Computed values

When BaPb2Te3 (P-3m1) is calculated with PET-MAD-S 1.6 (machine-learned potential), the minimum optical phonon frequency ω_min at the Γ point (imaginary modes negative) is 20.76 cm-1.

We ran HSEsol on Pd2NiSn (P4/mmm, no. 123) and found that its minimum optical phonon frequency ω_min at the Γ point (imaginary modes negative) is 114.0 cm-1.

When wurtzite CdO (P63mc) (-1% uniaxial strain along [11-20]) is calculated with AM05, the minimum optical phonon frequency ω_min at the Γ point (imaginary modes negative) is 55.43 cm-1.

We ran PET-MAD-S 1.6 (machine-learned potential) on TiRh3B (Pm-3m, no. 221) and found that its minimum optical phonon frequency ω_min at the Γ point (imaginary modes negative) is 82.92 cm-1.

We ran SevenNet-l3i5 (machine-learned potential) on InGaNSb (P3m1, no. 156) and found that its minimum optical phonon frequency ω_min at the Γ point (imaginary modes negative) is 50.24 cm-1.

When Ca5Bi2OSe (P4/mmm, no. 123) is calculated with MACE-MPA-0 (machine-learned potential), the minimum optical phonon frequency ω_min at the Γ point (imaginary modes negative) is 29.40 cm-1.

We ran PBEsol on MoAgCl6 (R-3, no. 148) and found that its minimum optical phonon frequency ω_min at the Γ point (imaginary modes negative) is 58.59 cm-1.

When RbK4CuAs2 (R-3m, no. 166) is calculated with PET-MAD-S 1.6 (machine-learned potential), the minimum optical phonon frequency ω_min at the Γ point (imaginary modes negative) is 48.22 cm-1.

We ran HSE06 on SrAlBi2 (P4/mmm, no. 123) and found that its minimum optical phonon frequency ω_min at the Γ point (imaginary modes negative) is -95.72 cm-1.

We ran PBEsol on Ni3Pd3Ga2 (Pmmm, no. 47) and found that its minimum optical phonon frequency ω_min at the Γ point (imaginary modes negative) is 92.81 cm-1.

We ran r2SCAN on Ni7Ge (P-6m2) (remark: doubtful) and found that its minimum optical phonon frequency ω_min at the Γ point (imaginary modes negative) is 113.3 cm-1.

When CoZn8 (P-62m) is calculated with PET-OMat-S (machine-learned potential), the minimum optical phonon frequency ω_min at the Γ point (imaginary modes negative) is 56.03 cm-1.

When Rb2InH5 (P4/mmm, no. 123) is calculated with LDA, the minimum optical phonon frequency ω_min at the Γ point (imaginary modes negative) is 52.28 cm-1.

When ZrNi2Sn (P6_3/mmc, no. 194) is calculated with SevenNet-l3i5 (machine-learned potential), the minimum optical phonon frequency ω_min at the Γ point (imaginary modes negative) is 72.11 cm-1.

We ran PBEsol on Sc3Ag2Cu (P-3m1, no. 164) and found that its minimum optical phonon frequency ω_min at the Γ point (imaginary modes negative) is 55.94 cm-1.

We ran PET-OMat-S (machine-learned potential) on NiPSiO (Pmc21) (remark: doubtful: it relaxed to a cell whose proportions differ from the given one's by over 8%) and found that its minimum optical phonon frequency ω_min at the Γ point (imaginary modes negative) is -83.09 cm-1.